{"formula": "Ga₃GeCN₃", "sg": "Pmn2₁", "xc": "evGW0 from r²SCAN", "least direct gap by evGW0 [eV]": 3.44}
{"formula": "Au₃PdMg₄", "sg": "Im-3m", "xc": "DFT (r2SCAN)", "ratio of the second-greatest to the greatest of the three principal plasma energies": 1, "share of sunlight that a flat surface absorbs [%]": 16, "redness a* less yellowness b*": -12}
{"formula": "RuSn₃In₃Si₂AsO₈", "sg": "R3", "xc": "r²SCANh", "formation energy [eV/atom]": -1.61}
{"formula": "Ag₂Mg₂YBaLiSb₄", "sg": "P2₁/m", "xc": "hybrid DFT (HSE06)", "calculated least direct gap [eV]": 0.43}